BCl3 on the (101) surface of α-cristobalite SiO2 carrying 4.9 OCH3 groups per nm², molecular adsorbate, areal density 0.61 nm⁻²; rev-vdW-DF2//r²SCAN+rVV10 (remark: not checked against measurements; distant slab atoms move, so it may depend on the cell's size; at best metastable, as a reacted form is lower in r2SCAN+rVV10); Ead (negative values indicate attraction to the surface) -0.46 eV
SF6 on aminated m-HfO2(001) (3.8 bridging NH2 and 3.8 bridging OH per nm²), molecular adsorbate, areal density 0.95 nm⁻²; HSE06-D3//r²SCAN+rVV10 (remark: not checked against measurements; the surface is metastable, as it has a lower form); Ead (negative values indicate attraction to the surface) -0.33 eV